Simulation summary

Task: estimate the SevenNet-0 (machine-learned potential) result for ZnTiTeO<sub>6</sub> in P312.
Answer: cell volume per atom 12 Å^3/atom

Task: estimate the hybrid DFT (HSE06) result for ZrCoBi in F-43m (+2% uniaxial strain along [110], other dimensions held).
Answer: calculated lowest direct bandgap 2.264 eV

Task: estimate the DFT (r2SCAN) result for Ag2GaBSe4 in I-4.
Answer: Voigt–Reuss–Hill shear modulus 14.78 GPa, Hill Young's modulus E<sub>H</sub> 41.30 GPa, elastic modulus C<sub>11</sub> 93.58 GPa, elastic modulus C<sub>12</sub> 56.45 GPa, elastic modulus C<sub>13</sub> 57.04 GPa and elastic modulus C<sub>33</sub> 76.19 GPa

Q: What does DFT (r2SCAN) give for trinickel boride in R-3c?
A: The formation energy per atom is -0.1 eV per atom.
As measured, Ni3B (orthorhombic, Pnma) has a formation enthalpy of -88.9 kJ/mol, or -0.23 eV/atom (298 K).

Q: What does DFT (r2SCAN) give for Cu3Al in I4/mmm?
A: The density of states within about 0.2 eV of the Fermi energy is 0.299 states/eV per atom, the ⟨v<sub>F</sub>⟩ is 10.13 10⁵ m/s, the Voigt–Reuss–Hill shear modulus is 47.98 GPa, the Hill Young's modulus E<sub>H</sub> is 130.1 GPa, the E − E(Fm-3m) is -11.37 meV per atom and the ν<sub>H</sub> is 0.356.
In experiments on Cu3Al (bcc, Im-3m), the Young's modulus is 81.4 GPa (polycrystal, 873 K).

Task: estimate the hybrid DFT (HSE06) result for CdSnSiO<sub>5</sub> in C2/c ([001] axis strained by -2.4%, remaining dimensions unchanged).
Answer: calculated lowest direct bandgap 4.369 eV

Task: estimate the hybrid DFT (HSE06) result for In<sub>4</sub>GaP<sub>2</sub>Sb<sub>3</sub> in R3m (in the In<sub>4</sub>GaAs<sub>2</sub>Sb<sub>3</sub> lattice).
Answer: calculated band gap 0.0 eV

Q: What does PET-MAD-S 1.6 (machine-learned potential) give for Ga<sub>5</sub>PAs<sub>4</sub> in I-4m2 (+1.6% equibiaxial strain in (001))?
A: The cell volume per atom is 23 Å^3/atom.